{"formula": "LaRh3In2", "sg": "P6/mmm", "xc": "r2SCAN meta-GGA", "net magnetization [Bohr magnetons per atom]": 0.00}